Simulation summary

According to r2SCAN, Sr₂CuH₆ (space group I4/mmm) has a Fermi-level density of states of 0.12 per eV per atom.